Simulation summary

## WTaS2Se2 (P-6m2), In substituting for Ta, 1 in 4
PET-OMat-S (machine-learned potential) results
remark: doubtful: it includes the strain energy of another functional's geometry
substitution energy: 3.8 eV

## wurtzite carborundum, Si-site Al (Al_Si), biaxial ε∥ = -0.75% on (0001), doping level 1/18
optB88-vdW results
remark: doubtful: it includes the strain energy of another functional's geometry
substitution energy: 1.4 eV

## beta-molybdenum digermanide (I4/mmm), Ge-site Ga (Ga_Ge), 1 of 18 replaced
MACE-MPA-0 (machine-learned potential) results
substitution energy: 0.0 eV

## A7 elemental antimony, substitutional Bi (Bi_Sb), 1 of 32 replaced
DFT-PBEsol results
substitution energy: 0.0 eV

## Ta3CN2 (R32), Ta-site Mo (Mo_Ta), 1 of 12 replaced
PET-MAD-S 1.6 (machine-learned potential) results
substitution energy: 1.1 eV

## Ti2AuCuSi4 (P-4m2), Ti-site Ta (Ta_Ti), 1 of 8 replaced
DFT-PBEsol results
substitution energy: 0.3 eV

## titanium mononitride, N-site O (O_N), 1 of 16 replaced
DFT-PBE results
substitution energy: -1.7 eV

## ordered Si0.5Ge0.5 (R-3m), Ge-site As (As_Ge) (next to 4 Ge), 1 of 16 replaced
MS2 results
remark: doubtful: it includes the strain energy of another functional's geometry
substitution energy: 0.6 eV

## Na3AgO (R-3m), Ag-site Cu (Cu_Ag), 1 of 7 replaced
DFT-PBEsol results
substitution energy: 0.8 eV

## TiMoS4 (P-6m2), S-site P (P_S) (next to 3 Mo), 1 of 16 replaced
PBE+D3(BJ) results
substitution energy: 1.7 eV

## ordered Si0.5Ge0.25Sn0.25 (P-4m2), Sn-site As (As_Sn), 1 of 8 replaced
DFT-r2SCAN results
substitution energy: 0.4 eV

## CdZn2O3 (P3m1), Cd-site La (La_Cd), 1 of 4 replaced
PBE+D3 results
remark: doubtful: it includes the strain energy of another functional's geometry
substitution energy: -4.2 eV

## PdNiGeSi (Pm), Al substituting for Ge (next to 2 Ge, 2 Ni and 4 Pd), 1 in 8
PET-OMAD-S (machine-learned potential) results
substitution energy: -0.5 eV

## Li2CuP (P6_3/mmc), Li-site Cd (Cd_Li), 1 of 16 replaced
PET-OMAD-S (machine-learned potential) results
substitution energy: 1.6 eV

## ordered In0.25Ga0.5Al0.25Sb (Pmm2), Sb-site Ge (Ge_Sb) (next to 2 Ga and 2 In), 1 of 16 replaced
DFT-PBEsol results
remark: doubtful
substitution energy: 0.4 eV

## alpha-molybdenum diboride, B-site O (O_B), 1 of 16 replaced
DFT-PBEsol results
substitution energy: 1.3 eV